With HSE06+D3(BJ), we obtain for In4AlAs2Sb3 [R3m] a theoretical band gap E<sub>g</sub> of 0.00 eV. Calculations on γ-Fe<sub>2</sub>SiO<sub>4</sub> (-3% biaxial strain parallel to (001)) with PBE yield a theoretical band gap E<sub>g</sub> of 0.00 eV. With r2SCAN, we obtain for Mn<sub>2</sub>NF [#166] (remark: not the ground state) a theoretical band gap E<sub>g</sub> of 0.00 eV. With PBEsol, we obtain for ThFe₂H₂ [P6/mmm] a theoretical band gap E<sub>g</sub> of 0.00 eV. With r2SCAN, we obtain for Al<sub>4</sub>TaW [#74] a theoretical band gap E<sub>g</sub> of 0.00 eV. Calculations on PtHfS<sub>4</sub> [#10] (-3.6% biaxial (100) strain at constant perpendicular cell length) with PBE yield a theoretical band gap E<sub>g</sub> of 0.52 eV. With r2SCAN, we obtain for Ti<sub>2</sub>CaSrO<sub>6</sub> [#121] a theoretical band gap E<sub>g</sub> of 2.59 eV. Calculations on InSc<sub>2</sub>Y<sub>3</sub>N<sub>6</sub> [#8] (-2.25% biaxial strain parallel to (010)) with LDA yield a theoretical band gap E<sub>g</sub> of 0.49 eV. With PBE, we obtain for AlVNa<sub>2</sub>O<sub>4</sub> [#12] (ISPIN = 1) a theoretical band gap E<sub>g</sub> of 0.00 eV. With r2SCAN, we obtain for Pb2SnTiO6 [P4mm] (+2% biaxial strain in the (001) plane, other dimensions held) a theoretical band gap E<sub>g</sub> of 2.60 eV. Calculations on 1T-HfS2 [P-3m1] (+1.12% shear strain between [1-100] and [0001]) with PBE0 yield a theoretical band gap E<sub>g</sub> of 2.48 eV. As measured, unstrained HfS2 (P-3m1) has a band gap of 1.96 eV (indirect). With SCAN, we obtain for Zr<sub>3</sub>Si<sub>3</sub>N<sub>8</sub> [#166] a theoretical band gap E<sub>g</sub> of 1.44 eV. With HSE06@PBE, we obtain for HgPbSe<sub>2</sub> [#160] a theoretical band gap E<sub>g</sub> of 1.00 eV. Calculations on full-Heusler NaLi<sub>2</sub>Sb [#225] with PBEsol0 yield a theoretical band gap E<sub>g</sub> of 1.98 eV. With HSE06@PBE, we obtain for ZrHf<sub>2</sub>S<sub>6</sub> [#164] a theoretical band gap E<sub>g</sub> of 1.70 eV. Calculations on TaOCl<sub>3</sub> [#136] (at 1.5 GPa) with HSEsol yield a theoretical band gap E<sub>g</sub> of 4.09 eV. Calculations on AlInS<sub>3</sub> [#161] (+2% biaxial (0001) strain at constant perpendicular cell length) with PBE0@PBE yield a theoretical band gap E<sub>g</sub> of 2.96 eV. Calculations on Sn<sub>2</sub>CSi<sub>5</sub> [#35] (at 3 GPa) with PBE0 (remark: doubtful: the k-points may have missed a band edge, or a crossing of bands) yield a theoretical band gap E<sub>g</sub> of 0.43 eV. With PBE0@PBE, we obtain for Ga2AsBr [R3m] (on the lattice of Ga2PBr) a theoretical band gap E<sub>g</sub> of 1.99 eV. Calculations on dyscrasite (Ag<sub>3</sub>Sb) [#25] with WC yield a theoretical band gap E<sub>g</sub> of 0.00 eV. Experiment gives Ag3Sb (phase not stated) a band gap of 0 eV (metallic, no gap). With LDA, we obtain for CsCl-type TlI a theoretical band gap E<sub>g</sub> of 1.04 eV. Measurements on TlI (Cmcm) find a band gap of 2.8 eV. Calculations on ordered CdS<sub>0.6</sub>Se<sub>0.4</sub> [#160] with PBEsol yield a theoretical band gap E<sub>g</sub> of 0.62 eV. Calculations on a sheet of W2SSe3 (+1.6% uniaxial strain in its plane, at right angles to a shortest lattice vector) with HSE06@PBE yield a theoretical band gap E<sub>g</sub> of 1.96 eV. Calculations on wurtzite AlN with r²SCAN0 yield a theoretical band gap E<sub>g</sub> of 6.64 eV. Measurements on it find a band gap of 6.2 eV (adamantine, 300 K). Calculations on Hg<sub>2</sub>Pb<sub>2</sub>SeTe<sub>3</sub> [#8] (uniaxial strain ε = +2.4% along [010]) with HSE06@PBE yield a theoretical band gap E<sub>g</sub> of 1.07 eV. Calculations on ordered Mg<sub>0.5</sub>Zn<sub>0.5</sub>Cu<sub>3</sub> [#123] (-1.6% biaxial strain parallel to (110)) with PBEsol yield a theoretical band gap E<sub>g</sub> of 0.00 eV. With HSE06@PBE, we obtain for Zn<sub>2</sub>CdMgO<sub>4</sub> [#1] (ordered, space group P1, 60% unlike pairs) a theoretical band gap E<sub>g</sub> of 2.43 eV. With HSE06, we obtain for ordered ZnS<sub>0.5</sub>Se<sub>0.5</sub> [#115] a theoretical band gap E<sub>g</sub> of 2.84 eV. Calculations on BiTaK<sub>2</sub>O<sub>6</sub> [#38] with r2SCAN yield a theoretical band gap E<sub>g</sub> of 0.00 eV. With PBE, we obtain for SnHfSi<sub>2</sub>O<sub>8</sub> [#6] a theoretical band gap E<sub>g</sub> of 2.46 eV. Calculations on BaFe2HfO6 [P4/mmm] (on the lattice of BaAl2HfO6) with r²SCAN+rVV10 yield a theoretical band gap E<sub>g</sub> of 0.00 eV. With HSE06@PBE, we obtain for HgCd<sub>7</sub>Se<sub>6</sub>Te<sub>2</sub> [#38] a theoretical band gap E<sub>g</sub> of 0.98 eV.